Compound	Space group	Method	CBM effective mass [m_0]
Cs2PbF2Cl2	I4/mmm	LDA	0.52
Li2TlI2Cl	I-42m	PBEsol	0.42